## AsGa2N3 (Imm2, orthorhombic)
MACE-MPA-0+D3(BJ) (machine-learned potential) results
remark: doubtful: it relaxed to a cell whose proportions differ from the given one's by over 8%
softest optical mode frequency at q = 0 (negative if unstable): -87.98 cm-1

## RuCo (Cm)
PET-OMat-S (machine-learned potential) results
softest optical mode frequency at q = 0 (negative if unstable): 114.3 cm-1